| formula | system | theory | remark | result |
|---|---|---|---|---|
| adsorbate-free Pt(111) | one impact of a neutral 4 eV Xe atom, θi = 45° from the normal, impact parameters b1 = 1.63 Å and b2 = 1.95 Å (both top-layer Pt), Ts = 0 K, depth = 0 at the topmost host atom, negative above | r2SCAN molecular dynamics | one trajectory, not a mean | gain in potential energy (at 501.9 fs) 0.69 eV |
| fluorinated monoclinic HfO2(-111) surface with 18.3 F atoms per nm² | one impact of a neutral 15 eV Ar atom, incident along the normal, aimed at a point 0.1 Å from the highest atom, which is F, on a line that passes 0.08 Å from F 1.8 Å above the top and 0.69 Å from Hf at the top, slab at 0 K, depths below the host's highest atom, negative above it | r2SCAN molecular dynamics | the total energy wasn't well conserved; one trajectory, not a mean | gain in potential energy (at 1.3 fs) 0.00 eV; gain in potential energy (at 8.9 fs) 0.13 eV; gain in potential energy (at 16.7 fs) 1.85 eV; gain in potential energy (at 26.3 fs) 8.09 eV; gain in potential energy (at 28.7 fs) 9.74 eV; gain in potential energy (at 69.6 fs) 7.28 eV |